DFT results

At the r²SCAN level, PdGe2 [Pa-3] shows a D_calc of 7.48 g/cm³, a formation energy with respect to competing phases of 241 meV per atom, a cohesive energy (E_coh) of 3.99 eV per atom and a DOS at E_F of 0.47 per eV per atom.